Zr3Si5/Si interface with 1/3 ML Al in plane 1 and a doping concentration of 3 × 10²⁰ cm⁻³ / LDA / interfacial work of separation: 2.79 J/m^2 / E_F depth into the slab bands: 0.00 eV / log₁₀ of the contact resistivity for n-type doping: -9.38 Ω cm² / decimal logarithm of the specific contact resistivity ρ_c on the p-doped semiconductor: -8.63 Ω cm²
B-type CoSi2/Si (1/3 As in plane 2, doping 3 × 10²⁰ cm⁻³) / DFT (PBEsol) / interfacial work of separation: 3.00 J/m^2 / E_F depth into the slab bands: 0.00 eV